DFT results

With r2SCAN-D4//ωB97X-D3(BJ), we obtain for the gas-phase dissociative electron attachment e⁻ + Mo(NtBu)2(NMe2)2 → Mo(NtBu)(NMe2)2 + NtBu⁻ (remark: not checked against measurements; a ground state's spin is unsure) a thermodynamic threshold (T = 0 K) of 4.67 eV.

Calculations on the gas-phase dissociative ionization e⁻ + AlCl2(OiPr) → AlCl2 + OiPr⁺ (rearranged) + 2 e⁻ with r2SCAN-D4//ωB97X-D3(BJ) (remark: not checked against measurements) yield a thermodynamic threshold (T = 0 K) of 10.31 eV.

Calculations on the gas-phase dissociative electron attachment e⁻ + MoCl4(OiPr) → MoCl3(OiPr) + Cl⁻ with B2GP-PLYP-D3(BJ)//ωB97X-D3(BJ) (remark: not checked against measurements) yield a thermodynamic threshold (T = 0 K) of -0.92 eV.

Calculations on the gas-phase dissociative ionization e⁻ + CuCp(CO) → Cu(CO) + Cp⁺ + 2 e⁻ with ωB97M-V//ωB97X-D3(BJ) (remark: not checked against measurements) yield a thermodynamic threshold (T = 0 K) of 12.13 eV.